First-principles data

r2SCAN meta-GGA predicts that PtSiP (space group Pbca) has a conduction-band effective mass of 1.10 m_0.
r2SCAN+rVV10 predicts that Pu2ScTl3S6 (space group C2/m) has a conduction-band effective mass of 48.00 m_0.
r2SCAN+rVV10 gives Rb2AsCl5 (space group I4mm) a conduction-band effective mass of 1.10 m_0.
r2SCAN+U gives KVS2O8 (space group R-3) a conduction-band effective mass of 11.00 m_0.
r2SCAN+rVV10 gives YCsGeI6 (space group P312) a conduction-band effective mass of 4.40 m_0.
r2SCAN+rVV10 gives Tm3ErLi4Te8 (space group R-3m) a conduction-band effective mass of 0.40 m_0.
r2SCAN meta-GGA gives LiAsF6 (space group R-3) a conduction-band effective mass of 1.20 m_0.
r2SCAN+rVV10 gives C9H10BF3N3P (space group P21) a conduction-band effective mass of 3.90 m_0.
r2SCAN+rVV10 predicts that C19H14NP (space group P-1) has a conduction-band effective mass of 7.00 m_0.
r2SCAN meta-GGA predicts that Bi2LuO4I (space group P4/mmm) has a conduction-band effective mass of 0.24 m_0.
r2SCAN+rVV10 gives Sr2PoBr2 (space group P-3m1) a conduction-band effective mass of 0.37 m_0.
r2SCAN+rVV10 gives LuRbSe2 (space group P63/mmc) a conduction-band effective mass of 0.50 m_0.
r2SCAN meta-GGA predicts that In2CdF8 (space group C2/m) has a conduction-band effective mass of 0.46 m_0.
r2SCAN meta-GGA gives CuZnP2O7 (space group P21/c) a conduction-band effective mass of 13.00 m_0.
r2SCAN meta-GGA gives ScSr2SbO6 (space group C2/m) a conduction-band effective mass of 0.62 m_0.
r2SCAN meta-GGA predicts that SrAg2TeO6 (space group P21/c) has a conduction-band effective mass of 2.10 m_0.